{"compound": "initial complex of MoO2(CH3)Cl with Al(CH3)3 on the gas-phase ligand-exchange pathway to MoO2(CH3)2 + Al(CH3)2Cl", "system": "singlet", "method": "ωB97X-D3(BJ)", "r_Mo–Cl (bond cleaved in the reaction) [Å]": 2.36, "Mayer bond index of the Mo-Cl bond that the reaction cleaves": 0.98, "r_Al–C (bond cleaved in the reaction) [Å]": 2.35, "Mayer bond index of the Al-C bond that the reaction cleaves": 0.26, "Mo–C distance (bond formed in the reaction) [Å]": 2.24, "Mayer bond order (MBO) of the Mo–C bond created during the reaction": 0.92}
{"compound": "w-AlN", "system": "Sc incorporated on the Al sublattice next to Zr incorporated on the Al sublattice, charge -1, spin 1, about Cs symmetry, nucleus: Al with 4 N at 1.84 to 1.90 Å, 3.19 Å from the atom with the most spin, mean of 2 alike", "method": "DD-PBE0 on HSE06 geometries", "²⁷Al CQ [MHz]": -3.01, "atomic spin population (Voronoi partitioning) [electrons]": 0.007}
{"compound": "Ni(CH2CHCH2)2* → Ni(CH2CHCH2)(CH2CCH2)* + H* on the Si-terminated NiSi2(111) surface with 5.2 CH3/nm² preadsorbed", "system": "1.15 nm² cell", "method": "harmonic transition-state theory on r²SCAN+rVV10//rev-vdW-DF2", "remark": "the same calculation in rev-vdW-DF2 missed its lab check on clean surfaces' barriers; the surface itself rearranges; may be too fast, as any rise to the separated fragments isn't counted", "log10 of the forward rate coefficient in s⁻¹ at 200 °C": -3.8, "log10 of the forward rate coefficient in s⁻¹ at 300 °C": -0.9, "log10 of the forward rate coefficient in s⁻¹ at 400 °C": 1.2, "decadic logarithm of the reactive sticking coefficient at 300 °C in the absence of blocking by the layer": -3.8}
{"compound": "polar orthorhombic Pca2₁ HfO2 with an O vacancy at the 180° domain wall on (010)", "system": "with the tetragonal pattern reversed and the polar layers in register, which is locally Pbca, at +1% biaxial strain across the polar axis, charge +2, defect at (0.25, 0.75, 0.25) of the non-polar parent's cell, 3-fold O site, one defect per 53 Å² of wall, wall moving with oxygen crossing the cation plane", "method": "r²SCAN+rVV10", "remark": "not checked against measurements", "domain-wall motion barrier without the defect, for the same wall area [eV]": 0.860}
{"compound": "hexagonal BN", "system": "C incorporated on the B sublattice next to C incorporated on the B sublattice, at the measured lattice, charge +1, spin 1/2, about C2v symmetry", "method": "r²SCAN on HSE06 geometries", "net spin magnetization summed over all B sites [electrons]": 0.19, "net spin magnetization summed over all C sites [electrons]": 0.67, "net spin magnetization summed over all N sites [electrons]": 0.14}
{"compound": "reaction Ru(cymene)(chd)* → Ru(chd)* + cymene* on Ru(10-15) precovered with 5.9 NH per nm²", "system": "1.69 nm² cell, chd: 1,3-cyclohexadiene, cymene: p-cymene", "method": "optB88-vdW//rev-vdW-DF2", "remark": "the same calculation in rev-vdW-DF2 missed its lab check on clean surfaces' barriers; the layer rearranges into a higher form than its reference, and a lower one may exist; an adsorbate's ring lies on the surface, and has nearly left its metal; an adsorbed state may be short-lived; the barrier may be far too high, as the path may not begin at the reactant's lowest pose; the search may have missed a lower arrangement of the layer", "intrinsic activation energy of the surface step, from the adsorbed reactant [eV]": 1.05}
{"compound": "α-cristobalite SiO2(101) with 4.9 single silanols per nm²", "system": "band of the O-H stretch of hydrogen-bonded OH bonded to Ge (the higher in wavenumber of 2 such; one mode per cell) at the reacting site before the step Ge-O-H* + HfCl4 → Ge-O-HfCl3* + HCl (earlier: GeCl4 binds at O-H and loses Cl as HCl, then H2O replaces the grafted group's Cl with OH, releasing HCl (three times)), 1.6 nm² cell", "method": "GGA-PBEsol", "remark": "not checked against measurements", "infrared intensity per cell for polarization perpendicular to the surface [km/mol]": 35}
{"compound": "Ni2Si", "space_group": "Pnma", "system": "free-standing 0.37 nm thick (010) film, 2 atomic layers, 300 K, current along [100]", "method": "PBEsol on rescaled r²SCAN geometries", "remark": "not checked against measurements", "ballistic conductance per unit width G/W [G₀/nm]": 7.21, "conductance per unit cross-section in the ballistic limit [×10¹⁵ S/m²]": 1.51, "ratio of ballistic conductance per cross-sectional area to that of the bulk": 2.20, "CRTA conductivity divided by the bulk value at identical τ": 1.87}
{"compound": "reaction Rh(acac)3(g) + 69/4 O2(g) → Rh(s) + 15 CO2(g) + 21/2 H2O(g)", "system": "acac: acetylacetonate", "method": "rev-vdW-DF2", "remark": "this method missed its lab check, putting depositions too far uphill", "electronic energy change of the reaction, ΔE [eV]": -70.64, "Gibbs free energy change at 200 °C for gaseous reactants and products each at 1 bar [eV]": -75.08, "Gibbs free energy change at 300 °C for gaseous reactants and products each at 1 bar [eV]": -76.05, "Gibbs free energy change at 400 °C for gaseous reactants and products each at 1 bar [eV]": -77.01}
{"compound": "Ga dangling bond (backed by three N) with the Ga replaced by Ge, near the interface of Si3N4 on the polar faces of Al0.25Ga0.75N", "system": "0.6 Å into the Al0.25Ga0.75N from interface 1, the metal face, (0001), of Al0.25Ga0.75N against Si3N4", "method": "HSE", "remark": "one site in one model; one charge is only metastable; the carrier is trapped on other atoms nearby; this method missed its lab check", "Et − Ev (0/-1), Al0.25Ga0.75N [eV]": 4.03, "Et − Ev (-1/-2), Al0.25Ga0.75N [eV]": 4.19}
{"compound": "WSSe (Se-W-S upward) sliding atop WSSe (S-W-Se upward) from AbA BcB to AbA CaC stacking", "system": "at -2% biaxial strain, sites lettered from the bottom, anions in capitals", "method": "optB86b-vdW", "remark": "not checked against measurements; sensitive to the choice of valence shells", "Frenkel-Kontorova shear soliton energy [eV/nm]": 0.941, "tensile domain wall energy (Frenkel-Kontorova model) [eV/nm]": 1.477, "tensile DW width (FK model) [nm]": 7.60}
{"compound": "indium gallium oxide (amorphous, 1 In per 1 Ga)", "system": "O atom (bonded to 3 Ga; 3.95 Å from the defect) at an O vacancy (charge +2; the missing O was bonded to 2 In and 2 Ga; nearest metals Ga at 2.0 Å, Ga at 2.1 Å, In at 2.4 Å, In at 2.5 Å and Ga at 3.2 Å)", "method": "HSE06 on r²SCAN geometries", "remark": "such values missed their lab check; a learned potential made the glass", "C_Q (e²qQ/h) of ¹⁷O [MHz]": 5.99}
{"compound": "amorphous In-Zn oxide (In:Zn = 5:1)", "system": "O atom (bonded to 3 In at 2.12 to 2.27 Å), defect-free, quenched sample 4", "method": "HSE06 on r²SCAN geometries", "remark": "such values missed their lab check; a learned potential made the glass", "C_Q (e²qQ/h) of ¹⁷O [MHz]": 5.05}
{"compound": "H-covered 3C-SiC(001)(2×1)", "system": "reaction SiHCl(g) + H* → SiH2Cl* (insertion in a surface bond) at a surface Si atom, 1.52 nm² cell", "method": "ωB97M-V//r²SCAN+rVV10", "remark": "not checked against measurements", "E_ads before reaction (negative = bound) [eV]": -0.60, "E(product) − E(separated reactants) [eV]": -1.97}
{"compound": "reconstructed SrO-terminated tetragonal SrTiO3(001) after hydroxylation, with bridging OH on two Sr and lattice OH, in which 6.6 OH per nm² have been replaced by Cl", "system": "removal of one surface atom as TiCl4(g), 1.21 nm² cell", "method": "RPBE//r²SCAN+rVV10", "remark": "not checked against measurements; a rebuilt layer, which a real surface needn't reach; an upper bound", "lowest-energy removal cost among the sites examined, any ligands taken off the surface [eV]": 5.92}
{"compound": "the reaction AlH3(N(CH3)3)* → AlH2(N(CH3)3)* + H* on Al-terminated Al3Ti(110) precovered with 17.9 Ti per nm²", "system": "1.4 nm² cell", "method": "rev-vdW-DF2", "remark": "the surface itself rearranges; the program warned about an electronic state", "transition-state Al–H bond length for the bond being broken [Å]": 2.67, "imaginary frequency of the transition state (magnitude, rigid slab) [1/cm]": 35, "Q_ads^TS (Bader, net) [e]": -1.55, "zero-point energy contribution to the forward activation barrier [eV]": -0.04}
{"compound": "β-Si3N4(0001) surface terminated with 6.0 NH2 and 6.0 NH per nm²", "system": "band of the N-C stretch of CH2 bonded to C and N (mixed with the rock of CH3 bonded to C; C-C stretch of CH3 bonded to C; one mode per cell) at the reacting site after the step N-Hf(NH2)(NEtMe)2* + NH3 → N-Hf(NH2)2(NEtMe)* + HNEtMe (earlier: Hf(NEtMe)4 binds at N-H and loses NEtMe as HNEtMe, then NH3 replaces the grafted group's NEtMe with NH2, releasing HNEtMe), 1.5 nm² cell", "method": "r²SCAN+rVV10", "remark": "such values missed their lab check in r2SCAN+rVV10; the product may have lower forms", "harmonic vibrational wavenumber ν̃ [1/cm]": 899, "harmonic wavenumber ν̃ of the deuterated analogue (D instead of H) [1/cm]": 730}
{"compound": "model 3 of an O vacancy near the interface of SiO2 on polar 4H-SiC faces", "system": "0.8 Å into the amorphous SiO2 from interface 1, the Si face, (0001), of 4H-SiC against SiO2", "method": "HISS", "remark": "one site in one model; one charge is only metastable; the same calculation in HSE06 missed its lab check", "(+1/0) charge transition level above the VBM of 4H-SiC [eV]": -0.85}
{"compound": "ZrN", "space_group": "Fm-3m", "system": "Br_i migration, at rest Br takes a site of N and pushes that atom out, at the highest saddle for diffusion in three dimensions, Br next to 4 N and 4 Zr, host N displaced off the lattice sites", "method": "r²SCAN", "Bader charge on Br [e]": -0.62, "Br Bader volume [Å3]": 16.0}
{"compound": "indium gallium oxide (amorphous, 1 In per 2 Ga)", "system": "O atom (bonded to 3 Ga; 3.56 Å from the defect) at interstitial H (charge -1; as H on metal; nearest metals Ga at 1.5 Å, Ga at 2.8 Å, Ga at 3.0 Å, Ga at 3.3 Å and In at 3.4 Å)", "method": "r²SCAN", "remark": "not checked against measurements; a learned potential made the glass; usually not the lowest form at this charge; without the cell's charged background, about 0.2 eV higher per unit of positive charge; with the core hole its sign may differ", "initial-state O 1s core-level shift (CLS) from the mean O binding energy in the defect-free film [eV]": 0.10, "initial-state O 1s core-level binding energy shift relative to the same atom in the defect-free structure [eV]": 0.26}
{"compound": "hydroxylated anatase TiO2(001), with 4.7 terminal OH per nm²", "system": "C atom (in C11H18OTi; bonded to 3 H and O) of the adsorbed product of the step O-H* + O-Ti(C5Me5)(OMe)2* → (O)2Ti(C5Me5)(OMe)* + MeOH (earlier: Ti(C5Me5)(OMe)3 binds at O-H and loses OMe as MeOH), coverage 0.78 per nm²", "method": "HSE06 ΔSCF on r²SCAN+rVV10 geometries", "remark": "its lab check passed, but had no case like this; the real surface's full reconstruction is left out; the product may have lower forms", "C 1s binding energy (referenced to the vacuum level of the adsorbate-free surface, calibrated to one measured line) [eV]": 291.87}
{"compound": "bare GaN(10-10)", "system": "ordered monolayer of the carboxylic acid C9H18O2 (R-COOH → RCOO* + H*, R = octyl, H* on a surface anion), 2.43 molecules per nm², 2 per cell", "method": "optB88-vdW on rev-vdW-DF2 geometries", "remark": "not checked against measurements", "average reaction energy per adsorbate (uncoated surface and gas as reference, negative = favourable) [eV]": -4.32}
{"compound": "GaMe3 adsorbed on Ge(111), with one Cl on each top Ge atom", "system": "coverage 0.80 per nm², intact", "method": "rev-vdW-DF2//r²SCAN+rVV10", "remark": "not checked against measurements", "Ead (negative values indicate attraction to the surface) [eV]": -0.33}
{"compound": "N2O* dissociating into NO* and N* on Mo (110) precovered with 1.1 methylbenzene per square nanometre", "system": "1.75 nm² cell", "method": "RPBE//rev-vdW-DF2", "remark": "an adsorbed state may be short-lived; it may split as it lands", "intrinsic activation energy of the surface step, from the adsorbed reactant [eV]": 0.01}
{"compound": "gaseous Hf(OtBu)3", "system": "name: tris(tert-butoxo)hafnium", "method": "binary-encounter-Bethe (BEB) theory on G0W0 levels//ωB97X-D3(BJ)", "remark": "not checked against measurements", "total ionisation cross section σ_ion for 8 eV electrons [Å²]": 0.586, "total ionisation cross section σ_ion for 10 eV electrons [Å²]": 1.11, "total ionisation cross section σ_ion for 12 eV electrons [Å²]": 2.50, "total ionisation cross section σ_ion for 15 eV electrons [Å²]": 6.81, "total ionisation cross section σ_ion for 20 eV electrons [Å²]": 17.0, "total ionisation cross section σ_ion for 30 eV electrons [Å²]": 31.4}
{"compound": "Nb2N", "space_group": "P-31m", "system": "O_i migration, in the fastest direction, within the (001) plane", "method": "RPBE + harmonic transition-state theory on rescaled r²SCAN geometries and vibrations", "remark": "not checked against measurements", "log₁₀ D (D in m²/s) at 100 °C": -27.3, "log₁₀ D (D in m²/s) at 400 °C": -17.8, "log₁₀ D (D in m²/s) at 800 °C": -13.4, "diffusion Ea (local Arrhenius slope, 400 °C) [eV]": 1.57, "log10 of the diffusion pre-exponential factor D0 (m²/s) at 400 °C": -6.0}
{"compound": "amorphous indium gallium zinc oxide with an atomic ratio of In:Ga:Zn = 2:3:1", "system": "O atom (neighbours Ga at 1.92 Å (which has 4 O), Ga at 1.99 Å (5 O), In at 2.29 Å (5 O), In at 2.49 Å (5 O); 2.53 Å from the defect) at an O vacancy (charge +2; the missing O was bonded to 2 In and 2 Ga; nearest metals Ga at 2.1 Å, In at 2.3 Å, Ga at 2.4 Å, In at 2.7 Å and Ga at 3.3 Å), 1 eV broadening, energy scale calibrated to ZnO's measured peak", "method": "r²SCAN with a full core hole", "remark": "not checked against measurements; a learned potential made the glass", "absolute height of the 1st of 2 peaks in the oxygen K-edge absorption spectrum [Mb]": 1.56, "O K-edge XANES peak height (absolute cross section, 2nd of 2 peaks) [Mb]": 0.71}
{"compound": "MgAl2O4 in the amorphous state", "system": "reaction Mg-O + HF → Mg-F + H-O of one molecule with one Mg-O bond, at one 1.96 Å bond picked for a low transition state, with the attacked Mg bonded to 5 O, and the leaving O to 2 Al and 1 Mg at angles of 109° and 133° to the bond", "method": "rev-vdW-DF2 on r²SCAN+rVV10 geometries", "remark": "the same calculation in r2SCAN+rVV10 missed its lab check on reaction energies; a learned potential made the glass; other bonds change too; the search is unsure in glasses with a metal; the attacked bond doesn't fully break", "energy of reaction from the separated gas molecule and glass, negative when energetically favored [eV]": -0.60}
{"compound": "gaseous WF6", "system": "name: tungsten hexafluoride", "method": "binary-encounter-Bethe (BEB) theory on G0W0 levels//ωB97X-D3(BJ)", "remark": "not checked against measurements", "kiz (Maxwellian, Te = 2 eV) [m³/s]": 1.6e-17, "kiz (Maxwellian, Te = 3 eV) [m³/s]": 3.4e-16, "kiz (Maxwellian, Te = 5 eV) [m³/s]": 4.6e-15, "kiz (Maxwellian, Te = 10 eV) [m³/s]": 4e-14}
{"compound": "reaction Si3H8* → SiH3SiH2* + SiH3* on Si-terminated IrSi(011) (axes b < a < c) precovered with 7.6 Si per nm²", "system": "1.57 nm² cell", "method": "rev-vdW-DF2", "remark": "not checked against measurements", "reaction energy E_rxn, non-interacting separate adsorbates [eV]": -1.11}
{"compound": "the reaction Ti(CH3)2Cp2* + H* → Ti(CH3)Cp2* + CH4* on Si/Ti-terminated Ti5Si3(0001)", "method": "harmonic transition-state theory on RPBE//rev-vdW-DF2", "remark": "the program warned about an electronic state", "log10 k_fwd (s⁻¹ per site, unit coverages) at 200 °C": -4.9, "log10 k_fwd (s⁻¹ per site, unit coverages) at 300 °C": -1.6, "log10 k_fwd (s⁻¹ per site, unit coverages) at 400 °C": 0.8}
{"compound": "pristine (110) facet of Ta", "system": "ordered monolayer of the phosphonic acid C4H11O3P (R-PO(OH)2 → RPO3H* + ½ H2, R = butyl), 5.21 molecules per nm², 2 per cell", "method": "rev-vdW-DF2", "average number of bonds anchoring the adsorbate to the surface [per molecule]": 3}